Computed values

According to r²SCAN+D4, (Cl$_{2}$)$_{2}$·H$_{2}$O (space group Fdd2) has an atomic volume of 19.7 A^3/atom.
According to G0W0@r²SCAN, AgVCl6 (space group R-3) has a calculated difference between the direct and fundamental G0W0 band gaps without excitonic effects of 0.02 eV.
According to r²SCAN+U+rVV10, Fr$_{2}$MnFeCl$_{6}$ (space group P$\bar{3}$m1) has a calculated VBM–CBM gap of 3.06 eV.
According to r²SCAN+rVV10, Cd3PCl3 (space group Pm-3m) has a mass per unit volume of 4.95 g/cm³, an energy relative to competing phases of 58 meV per atom and a cohesive energy of 2.56 eV/atom. When Cd3PCl3 (trigonal, P-3) is measured, the density is 4.4 g/cm³ (powder, measured density).
At the DFT-r2SCAN level, Lu2AgCuSe4 (space group P2/m) shows a mass per unit volume of 7.62 g/cm³, an energy relative to competing phases of 24 meV per atom and a cohesive energy of 4.53 eV/atom.
According to HSEsol, Ba$_{3}$GeTeS$_{4}$ (space group Pnma) has a calculated direct band gap of 3.18 eV, a calculated E$_{g}$^SOC of 2.99 eV, a mass per unit volume of 4.59 g/cm³ and an energy relative to competing phases of 26 meV per atom. In the lab, Ba3GeTeS4 (Pnma) shows a band gap of 2.5 eV (orthorhombic).
At the DFT-r2SCAN level, BaCeAc$_{3}$O$_{7}$ (space group R3m) shows a mass per unit volume of 8.08 g/cm³, an energy relative to competing phases of 29 meV per atom and a cohesive energy of 6.49 eV/atom.
According to DFT-r2SCAN, SrZn$_{2}$ (space group I4$_{1}$/amd) has a net magnetization of 0.00 μB per atom.